DFT results

MgHgSn2As4 (#82), H at an interstitial site (H_i) by r2SCAN+rVV10, against HSE06's band edges → formation energy of interstitial H⁺ at the valence-band top 0.80 eV
MgHg3S4 (P-43m), interstitial H by r2SCAN+rVV10, against HSE06's band edges → formation energy of interstitial H⁺ at the valence-band top -0.05 eV